Calculations on the 121Sb nuclear gamma resonance (NGR) spectrum of CHfSbZr (P3̄m1) with r²SCAN yield an antimony isomer shift referenced to InSb of 0.43 mm/s, a quadrupole coupling eQV_zz at the Sb site of 8.16 mm/s, a principal EFG component Vzz at the Sb site of -18.6 ×10²¹ V/m² and a Sb-site field-gradient asymmetry parameter of 0.00.

With r²SCAN+U+rVV10, we obtain for BClCrF₄ (C2/m) an average Cr Bader charge of 1.53 e, an average B Bader charge of 2.53 e, an average Cl Bader charge of -0.63 e and an average F Bader charge of -0.85 e.